TaVS5 (tantalum vanadium sulfide) [I4mm]
functional: DFT (LDA)
average DOS within approximately ±0.2 eV of the Fermi level: 0.589 states/eV per atom

SnGe4STe4 [R3m], biaxial ε∥ = +0.75%, (11-20) plane
functional: rev-vdW-DF2
volume: 27.4 Å3/atom

PtBi2 intermetallic [I4/mmm], biaxial ε∥ = +2%, (001) plane
functional: optB88-vdW
remark: doubtful
elastic strain energy: 5.468 meV per atom

Al4C2Sn [R3m]
functional: vdW-DF-cx
average DOS within approximately ±0.2 eV of the Fermi level: 0.234 states/eV per atom

TaS (tantalum sulfide) [P6_3/mmc]
functional: LDA+SOC
average DOS within approximately ±0.2 eV of the Fermi level: 0.618 states/eV per atom
mean Fermi velocity ⟨vF⟩: 5.588 10⁵ m/s

SrTi2HfO6 [P4/mmm]
functional: SevenNet-0 (machine-learned potential)
volume: 11.8 Å3/atom

Zr2SnMoTe8 [P2/m]
functional: DFT-PBEsol
remark: not the ground state
magnetization M: 0.05 Bohr magnetons per atom

ordered Sc0.5Al0.5N [R3m]
functional: DFT-PBEsol
density: 3.359 g/cc
mean nearest-neighbour distance: 1.948 Å
cell parameter a: 3.250 Å
length of lattice vector c: 16.20 Å
average distance from the Sc site to its 4 nearest neighbors: 2.058 Å